RPBE//rev-vdW-DF2 gives Rh(111) with adsorbed P2 (remark: the same calculation in rev-vdW-DF2 missed its lab check; a pose with a barely broken bond is lower; some starts fell apart, so it may be short-lived) a formation energy (against PH3(g) and H2(g)) of -2.68 eV.

rev-vdW-DF2 gives Ru(CH3C(O)CHC(CH2)O)(acac)2 adsorbed on Ru(0001) precovered with 15.7 Si per nm² (1.59 nm² cell, acac: acetylacetonate) (remark: this method missed its lab check on clean surfaces; the search may have missed a lower arrangement of the layer) a formation energy (against Ru(s), CH4(g), H2O(g) and H2(g)) of 13.85 eV.

HSE06 (relaxed in HSE06) predicts that O interstitial defect in a low-density amorphous InGaZnO4 network (5.24 g cm⁻³) (site where it relaxes to a peroxide ion in the 0 charge state, one O coordinated to In at 2.18 and 2.21 Å, the other to Ga at 1.96 Å and In at 2.22 Å, Fermi level at the CBM, relative to ½O2) (remark: a learned potential made the glass; not checked against measurements, and a related check on crystals missed; one site in one model; a lower form of another sort isn't counted) has a formation energy (charge -1) of -0.26 eV.

RPBE//rev-vdW-DF2 predicts that Mo(110) with adsorbed CH3N(CH2)CH2 (remark: the same calculation in rev-vdW-DF2 missed its lab check) has a formation energy (against CH4(g), NH3(g) and H2(g)) of 3.37 eV.

RPBE//rev-vdW-DF2 predicts that ring-C6 adsorbed on Ir(211) (ring-C6: a ring of bare carbon atoms) (remark: the same calculation in rev-vdW-DF2 missed its lab check) has a formation energy (against CH4(g) and H2(g)) of 12.63 eV.